Simulation summary

According to r2SCAN, cleavage along a (100) plane doped with Cu at Ti sites in cubic TiN (Fm-3m) (2.79 Cu/nm² (1 per 4 in-plane primitive cells), charge-neutral cell, cleaved between planes 2.12 Å apart, Ti and N in the outermost layer of both faces) has a tensile stress across the cleavage plane when rigidly opened by 2.2 Å of 2.49 GPa.